First-principles data

gaseous MoSCl2⁻, quartet, anion of: dichlorosulfidomolybdenum
functional: ωB97X-D3(BJ)
Mo–S interatomic distance: 2.149 Å
Mo–Cl distance (center to ligand): 2.340 Å
Cl–Mo–Cl angle: 126 °
Cl-Mo-S bond angle: 117 °

gaseous MoSF, name: fluorosulfidomolybdenum
functional: ωB97X-D3(BJ)
Mo–S interatomic distance: 2.086 Å
Mo–F interatomic distance: 1.884 Å
F-Mo-S bond angle: 141 °